[MS0] CsRbSn2Br6 (R32, No. 155): formation energy from the elements = -1.33 eV/atom
[r2SCAN+rVV10] KRbTe (F-43m, No. 216): formation energy from the elements = -1.19 eV/atom
[rVV10] MgWO4 (C2/c, No. 15): formation energy from the elements = -2.58 eV/atom; vs experimental value: MgWO4 (P2/c): formation enthalpy -345.2 kcal/mol (298 K)
[LDA] GaGeBi (R-3m, No. 166): formation energy from the elements = 0.12 eV/atom
[PBEsol] PtPdCuSn (I-4m2, No. 119): formation energy from the elements = -0.40 eV/atom
[r2SCAN] Au2ZnSiS4 (Pmn21): formation energy from the elements = -0.45 eV/atom
[HSE06] LiLa2CuO2Te2 (P-4m2) (remark: doubtful: it includes the strain energy of another functional's geometry): formation energy from the elements = -2.26 eV/atom
[RPA@r2SCAN] SrTiN2 (R-3m, No. 166): formation energy from the elements = -1.20 eV/atom